With PET-OMAD-S (machine-learned potential), we obtain for a Pb-on-Bi substitution (Pb_Bi) in Laves phase RbBi2 (on 1 of 16 sublattice sites) an energy of substitution of 0.17 eV.
Calculations on Y2PtAg (space group P4/mmm, No. 123) with N12 yield an electronic DOS in a window of about ±0.4 eV centered on the Fermi energy of 0.716 states/eV per atom.
With PBEsol, we obtain for the (001) surface of Au4Cu2Zn3 (space group C2/m) (5.9 Å film) (remark: doubtful: the k-mesh, or the interpolation on it, may be too coarse) an electronic DOS in a window of about ±0.2 eV centered on the Fermi energy of 0.316 states/eV per atom.
Calculations on LaAlGe (space group P63/mmc, No. 194) with r²SCAN yield a cell length a of 4.286 Å and a unit-cell edge length c of 17.86 Å.
With SevenNet-l3i5 (machine-learned potential), we obtain for an As-on-P substitution (As_P) in Pd2SnP (space group Pnma, No. 62) (on 1 of 8 sublattice sites) an energy of substitution of 0.10 eV.
Calculations on the (110) surface of Mn3Ni2 (space group P4/mmm) (7.8 Å film) with r²SCAN+rVV10 yield a theoretical Eg of 0.00 eV.
With r²SCAN, we obtain for La2ZnCrO6 (space group R-3) a cell length a of 5.569 Å and a unit-cell edge length c of 13.28 Å.
With r²SCAN, we obtain for a neutral He interstitial in LiSrCuF6 (space group P312) (27-atom cell) a net spin magnetization integrated over the cell of 6 μ_B and a maximum local spin moment of 1.240 μ_B.
Calculations on an atomically thin sheet of ZrTe2 (space group P63mc, No. 186) (2-layer-thick film) with SOGGA (remark: doubtful: the result may have an error that comes from the set-up or the analysis) yield a WF of 4.89 eV.
Calculations on a film with its surfaces parallel to the (11-20) planes of Ca2AgAuAs2 (approximately 9 Å thick) with HSE06 (remark: doubtful: this k-mesh is coarse for a metal) yield an E_vac − E_CBM of 3.34 eV.
With TM, we obtain for a Zn-on-Ga substitution (Zn_Ga) in Nb2GaC MAX phase (on 1 of 8 sublattice sites) an electronic DOS in a window of about ±0.4 eV centered on the Fermi energy of 0.398 states/eV per atom.
With PBEsol, we obtain for GaAl2BN4 (space group I-4, No. 82) a bulk modulus B0 of 230 GPa.
Calculations on a W-on-Zn substitution (W_Zn) in ZnTe (on 1 of 16 sublattice sites) with vdW-DF-cx (remark: doubtful: it includes the strain energy of another functional's geometry) yield an energy of substitution of 4.84 eV.
With r²SCAN, we obtain for a Cd-on-Hg substitution (Cd_Hg) (site 2 of 3) in ordered Mg0.25Hg0.75Te (space group R3m, No. 160) (Cd doping level: 8.33%) a theoretical gap between the highest occupied and lowest unoccupied levels of 0.106 eV.
With r²SCAN+rVV10, we obtain for a neutral vacancy on the At sublattice (V_At) in MgH4O2At2 (space group C2/m, No. 12) (36 atoms/cell) a theoretical maximum gap around the Fermi energy of 2.020 eV and a theoretical gap between the highest occupied and lowest unoccupied levels of 0.233 eV.
With r²SCAN, we obtain for a (100)-oriented surface of LaZrAs (space group P4/nmm, No. 129) (d_slab = 10.4 Å) a surface energy of 1.30 J m-2.
Calculations on a neutral vacancy on the Ag sublattice (V_Ag) (next to 7 Ag and 5 Al) in Ag4Al3 (space group Immm, No. 71) (35 atoms/cell) with r²SCAN yield a mean radial shift ⟨Δr⟩ of the defect's first neighbours (negative if inward) of -0.051 Å and a maximum displacement of a host atom from its unrelaxed position of 0.113 Å.
With N12, we obtain for Fe3Co3Ni2 (space group Fmmm, No. 69) an E_f of 0.01 eV atom⁻¹.
Calculations on Ag3Te2 (space group P-421m, No. 113) with r²SCAN yield a V/N of 26.2 Å^3/atom.
With r²SCAN, we obtain for a neutral Sn-on-Ge antisite defect (Sn_Ge) (site 6 of 7) in SnGe13 (space group Imm2, No. 44) (Ge-rich limit, 28-atom supercell) a formation enthalpy of -0.01 eV.
With r²SCAN, we obtain for a neutral vacancy on the N sublattice (V_N) in Ta2MoN3 (space group P-62m, No. 189) (36-atom simulation cell, with respect to the elemental phases) a formation enthalpy of 2.39 eV.
Calculations on a neutral Mg interstitial (Mg_i) in Mg2Cd4S5Se (space group Cm, No. 8) (36 atoms/cell) with OFR2 (remark: doubtful) yield a net spin magnetization integrated over the cell of 0.246 μ_B and a maximum local spin moment of 0.061 μ_B.
With r²SCAN, we obtain for Au3Ag4Sn2 (space group C2/m, No. 12) a cell length a of 9.604 Å, a lattice parameter b of 4.182 Å and a unit-cell edge length c of 8.970 Å.
Calculations on a (10-10)-oriented surface of CdZn2S2Se (space group P63mc, No. 186) (d_slab = 10.3 Å) with vdW-DF3-opt2 yield a theoretical direct gap Eg,dir of 1.488 eV.